| compound | symmetry | system | functional | remark | result |
|---|---|---|---|---|---|
| Al$_{3}$Ru$_{2}$ | I4/mmm | Os-for-Ru substitution | PBEsol on r2SCAN geometries | not checked against measurements | solution energy (against bulk Os and bulk Ru) 0.54 eV |
| AlIr | Pm$\bar{3}$m | Bi-for-Al substitution | RPBE on r2SCAN geometries | not checked against measurements | solution energy (against bulk Bi and bulk Al) 6.21 eV |
| the gas-phase ligand exchange Si(CH2CH3)3(CH3) + Zn(C2H5)2 → Si(CH2CH3)4 + Zn(C2H5)(CH3) | - | - | PBE0-D3(BJ)//ωB97X-D3(BJ) | not checked against measurements | reaction enthalpy at 298 K -10.0 kJ/mol |
| the aqueous equilibrium [Ag(C3H4N2)(H2O)3]⁺ + C3H4N2 ⇌ [Ag(C3H4N2)2]⁺ + 3 H2O | - | ligand, in any protonation state: pyrazole | ωB97M-V/SMD//B3LYP-D4 with no outer waters | this method missed its lab check; the method's mean absolute error on like measurements is 9.3 log units | log10 of the binding constant at 25 °C 5.6; standard Gibbs energy of reaction at 25 °C -32.2 kJ/mol |